Simulation summary

According to r²SCAN-L, tantalum carbide (Ta₅C₆) in Cmmm, orthorhombic (with the lattice vectors of Ta₅B₆) has a density of states within about 0.4 eV of the Fermi level of 0.336 states/eV per atom.

At the HSE level, Cd2SnSe3S in Cm (+3.6% uniaxial strain along [001]) shows a volume of 29.9 Å³ per atom.

According to HSE, Ba₃SrTaNbO₉ in P3m1, trigonal (ε_biax = +2% in the (0001) plane) has a computed smallest direct gap of 4.610 eV, an energy relative to the unstrained cell of 6.721 meV/atom and a mean in-plane stress, positive in tension of 3.688 GPa.

At the HSE06+D3(BJ) level, hafnium niobium tin sulfide (HfNbSnS₆) in Cm, monoclinic shows a density of states within about 0.2 eV of the Fermi level of 0.173 states/eV per atom.

At the r²SCAN level, a 2D sheet of ordered BiOCl₀.₅Br₀.₅ (both in-plane lattice constants changed by +2%) shows an ionization potential of 7.72 eV.

According to HSEsol, ordered Ba₀.₅Ca₀.₅Al₂Se₂Te₂ in C222, orthorhombic (+1.5% strain along the [010] axis, no transverse cell relaxation) has a computed smallest direct gap of 3.252 eV.

According to vdW-DF2, barium lanthanum cobalt oxide (Ba₂LaCoO₆) in Fm3̄m, cubic (ε_biax = -1% in the (001) plane) has a computed band gap of 0.00 eV.

According to PET-OMat-S (machine-learned potential), barium mercury phosphide (BaHgP) in P6₃/mmc, hexagonal (remark: doubtful: it relaxed to a cell whose proportions differ from the given one's by over 8%; without LO-TO splitting) has a top optical phonon of 155 cm⁻¹.

At the WC level, ordered Ba₀.₂₅Ca₀.₇₅O in Pm3̄m, cubic (with the lattice vectors of SrCa₃O₄) shows a shear modulus (Hill average) of 71.27 GPa, a Young's modulus (Hill average) of 184.1 GPa, an elastic constant C11 of 292.9 GPa, an elastic constant C12 of 74.15 GPa and an elastic constant C44 of 53.14 GPa.

According to r²SCAN, ZrSnSe₂S₂ in P4̄, tetragonal has a computed smallest direct gap of 1.469 eV.

According to HSEsol, CdTaNi₂ intermetallic in P4/mmm, tetragonal has a density of states within about 0.2 eV of the Fermi level of 0.262 states/eV per atom and a mean Fermi velocity of 6.882 10⁵ m/s.

According to GGA-PBEsol, NiRu6Al in P4/mmm has a bulk modulus of 289 GPa.

According to GGA-PBEsol, ordered SnZnSe₀.₅Te₁.₅ in I4/mmm, tetragonal has a computed band gap of 0.00 eV.

According to LDA, hafnium cobalt sulfide (Hf₆CoS₂) in P6̄2m, hexagonal has an energy of formation of -0.92 eV per atom.

According to GGA-PBEsol, Ti2Ni4AlGa in P4/mmm has a volume of 12.5 Å³ per atom.

According to LDA, ordered Zr₀.₅Ti₀.₅Ge₀.₅Si₁.₅ in C2, monoclinic (+3.6% [001] uniaxial strain) has a computed band gap of 0.00 eV.